DFT results

excess P atom in non-crystalline TiN, geometry-optimized from the largest cavities, site average / RPBE on r2SCAN geometries (remark: the same calculation in r2SCAN missed its lab check; a learned potential made the glass; some hops don't start from their lowest state; single hops understate the barrier to diffusion) / lowest single-hop migration barrier 1.65 eV / saddle-point energy of the lowest-barrier hop relative to bulk P 1.41 eV